tetragonal Si5C3 (space group I-42m) / DFT (PBEsol) / GH: 128.2 GPa / VRH-averaged elastic modulus E: 307.3 GPa / C11: 298.2 GPa / C12: 106.8 GPa / C13: 110.5 GPa / C33: 279.6 GPa
Zn2SSe (space group I-42d) / DFT (PBEsol) / GH: 31.52 GPa / VRH-averaged elastic modulus E: 82.47 GPa / C11: 97.41 GPa / C12: 58.63 GPa / C13: 58.92 GPa / C33: 97.74 GPa
rhombohedral In3GaP2Sb2 (space group R3m) / PET-MAD-S 1.6 (machine-learned potential) / GH: 26.54 GPa / VRH-averaged elastic modulus E: 68.37 GPa / C11: 92.94 GPa / C12: 34.85 GPa / C13: 30.64 GPa / C33: 106.0 GPa
hexagonal Hf3N (space group P6_322) / SevenNet-l3i5 (machine-learned potential) / GH: 55.97 GPa / VRH-averaged elastic modulus E: 146.9 GPa / C11: 194.9 GPa / C12: 83.58 GPa / C13: 102.5 GPa / C33: 216.9 GPa